With r2SCAN meta-GGA, we obtain for Cu2 Ge1 Hg1 S2 Te2 (space group Fmm2) a mass density of 6.19 g/cc, an E_compound − E_competing phases of 81 meV per atom and an atomisation energy per atom of 3.03 eV/atom.
Calculations on S2 Sb4 Se1 (space group R-3m) with r2SCAN+D4 yield a mass density of 5.49 g/cc, an E_compound − E_competing phases of 72 meV per atom and a total density of states (TDOS) at EF of 0.03 per eV per atom.
Calculations on Mg6 O8 Si1 (space group Fm-3m) with r2SCAN meta-GGA yield a mass density of 3.50 g/cc, an E_compound − E_competing phases of 45 meV per atom and an atomisation energy per atom of 5.49 eV/atom.
Calculations on As4 O15 Ta2 (space group P21) with r2SCAN meta-GGA yield a mass density of 4.65 g/cc, an E_compound − E_competing phases of 106 meV per atom and an atomisation energy per atom of 5.11 eV/atom.